Calculated properties

According to MS-B86bl, La2Ni2Sn [P4/mbm] has an electronic density of states near the Fermi level (within about 0.4 eV) of 0.717 states/eV per atom. According to OFR2, NiSi2 [Fm-3m] has an electronic density of states near the Fermi level (within about 0.4 eV) of 0.287 states/eV per atom. At the HSE06 level, Sb3Te4 [Cmmm] shows an electronic density of states near the Fermi level (within about 0.4 eV) of 0.328 states/eV per atom. According to SG4, Sn substituting for Bi in Sr4BiP2 [I-42d] (12.5% Sn) has an electronic density of states near the Fermi level (within about 0.4 eV) of 0.716 states/eV per atom. According to r2SCAN+SOC, neutral Au on the Pt site in CaPt4Au8 [C2/m] (supercell size: 26 atoms) has an electronic density of states near the Fermi level (within about 0.4 eV) of 0.420 states/eV per atom. At the optB86b-vdW level, neutral interstitial N in WRu2Ni [P4/mmm] (supercell size: 32 atoms) shows an electronic density of states near the Fermi level (within about 0.4 eV) of 0.767 states/eV per atom. At the PBEsol level, a Sb dopant on a Mo site (site 3 of 3) in W3Mo3Cr2N8 [P3m1] (11.1% Sb substitution) (remark: doubtful: the cells may be in different spin or electronic states, so their differences needn't come from the stated change) shows an electronic density of states near the Fermi level (within about 0.4 eV) of 0.433 states/eV per atom, a cell spin magnetic moment of 0.055 Bohr magnetons and a largest atomic spin magnetic moment of 1.238 Bohr magnetons. According to PBEsol, Mg3Y3PtSi2 [P31m] has an electronic density of states near the Fermi level (within about 0.4 eV) of 0.397 states/eV per atom. According to HSE06, an Y dopant on a Sr site in Sr3Pt [P312] (1 in every 18 substituted) has an electronic density of states near the Fermi level (within about 0.4 eV) of 0.564 states/eV per atom. At the r2SCAN level, Hf2TaTiV4Ge4 [Amm2] (remark: doubtful: the average over energy may be far from the value at the Fermi level itself, and can even change the other way) shows an electronic density of states near the Fermi level (within about 0.4 eV) of 0.424 states/eV per atom. According to r2SCAN+SOC, La5YAs6 [C2/m] has an electronic density of states near the Fermi level (within about 0.4 eV) of 0.089 states/eV per atom. According to LAK, a neutral vacant Ta site (next to 1 Al, 12 Cr and 3 Ta) in Ta3VCr7Al [P3m1] (supercell size: 36 atoms) has an electronic density of states near the Fermi level (within about 0.4 eV) of 0.810 states/eV per atom. At the SG4 level, Au substituting for Ni in WNi4 [C2/m] (1 in 24) shows an electronic density of states near the Fermi level (within about 0.4 eV) of 0.978 states/eV per atom. According to HISS, a N dopant on a C site (next to 3 Si and 1 Ti) in NbTi2Si2C5 [P3m1] (1 in every 15 substituted) has an electronic density of states near the Fermi level (within about 0.4 eV) of 0.249 states/eV per atom. According to HSE06, a Ga dopant on a Sn site in TaSn2 [I4/mcm] (1 in every 16 substituted) has an electronic density of states near the Fermi level (within about 0.4 eV) of 0.394 states/eV per atom. According to rVV10, a Sc dopant on a Hf site in HfTe2 [P6_3mc] (1 in every 8 substituted) has an electronic density of states near the Fermi level (within about 0.4 eV) of 0.240 states/eV per atom.